Simulation summary

HfO$_{2}$ (#29), tungsten atom occupying a hafnium lattice site, charge -2, spin 1, about C1 symmetry, nucleus: Hf with 8 O at 2.03 to 2.76 Å, 3.7 Å from the atom with the most spin by DD-PBE0 on HSE06 geometries (remark: hardly checked against measurements for such a metal; this charge is never the stable one; the electron may be partly the host's own; the isotropic part lacks core polarization) => Hf-177 isotropic HFCC 7.76 MHz, ¹⁷⁷Hf anisotropic hyperfine parameter b (A∥ = a + 2b) 0.25 MHz
zircon-type HfSiO$_{4}$, aluminum atom occupying a silicon lattice site paired with a lanthanum atom occupying a hafnium lattice site, charge -1, spin 1/2, about C1 symmetry, nucleus: Hf with 8 O at 2.05 to 2.30 Å, 2.05 Å from the atom with the most spin by PBEsol on HSE06 geometries (remark: the isotropic part lacks core polarization) => Hf-177 isotropic HFCC -13.7 MHz, ¹⁷⁷Hf anisotropic hyperfine parameter b (A∥ = a + 2b) -0.02 MHz
HfZrO4 (Pc), Ta on Hf's site next to interstitial O, polar orthorhombic phase, Hf and Zr in alternate (001) planes, charge -2, spin 1/2, about C1 symmetry, nucleus: Hf with 8 O at 2.10 to 2.59 Å, 3.32 Å from the atom with the most spin by PBEsol on HSE06 geometries (remark: hardly checked against measurements for such a metal; the isotropic part lacks core polarization) => Hf-177 isotropic HFCC -5.29 MHz, ¹⁷⁷Hf anisotropic hyperfine parameter b (A∥ = a + 2b) 1.64 MHz